First-principles data

formula; space group; method; average distance from the W site to its 9 nearest neighbors [Å]
Sb2 W1; C2/m; r²SCAN; 2.885